α-cristobalite SiO₂(101) surface with 4.9 single silanol groups/nm², reaction In-O-H* + InMe3 → In-O-InMe2* + CH4 (next cycle's ligand exchange; following O-H* + InMe3 → O-InMe2* + CH4 and then O-InMe2* + H2O → O-InMe(OH)* + CH4 and then O-InMe(OH)* + H2O → O-In(OH)2* + CH4; the grafted In is bonded to one O and one OH of the surface), 1.63 nm² surface cell / r2SCAN+rVV10 (remark: the reference surface relaxed to a lower form; the starting fragment isn't quite the equation's) / ΔZPE (adsorbed reactants → transition state) -0.09 eV / ΔZPE‡ relative to the separated reactants -0.04 eV / ZPE correction to the pre-reaction adsorption energy 0.05 eV
fluorinated α-Al₂O₃ (0001) surface with an F coverage of 15.3 nm⁻², ligand transfer F* + Zn(C2H5)2 → C2H5* + ZnF(C2H5), which hands C2H5 to a top Al atom (originally bonded to 3 O and 3 F), surface unit cell of 1.37 nm² / r2SCAN+rVV10 / ΔZPE of activation from the adsorbed state -0.05 eV / ZPE(TS) − ZPE(separated reactants) -0.04 eV / ZPE correction to the adsorption energy before reaction 0 eV / zero-point energy correction to the reaction energy, from separated reactants to separated products -0.01 eV
Si₀.₅Ge₀.₅(100)(2×1)-H with all dimer atoms singly H-terminated, reaction Si-H* + SiCl4 → Si-SiCl3* + HCl (ligand exchange on a hydrogen-ended surface), surface cell area 1.22 nm² / r2SCAN+rVV10 (remark: one random arrangement of the alloy) / zero-point vibrational energy (ZPVE) correction to the barrier height, measured from the adsorbed state -0.07 eV / zero-point correction to ETS, with the separated reactants as the zero of energy -0.06 eV / ZPE correction to the adsorption energy of the unreacted adsorbed state 0.01 eV / zero-point energy correction to the reaction energy from the separated reactants to the separated products -0.05 eV
H-terminated Ge(111) with one H per top-layer Ge atom, etch step (*Ge)GeCl3 + Cl(g) → *Ge• + GeCl4(g) (Cl• breaking the last Ge-Ge back bond; once the site has reacted with 2 HCl), surface unit cell of 1.25 nm² / r2SCAN+rVV10 / ΔZPE of activation from the adsorbed state 0.01 eV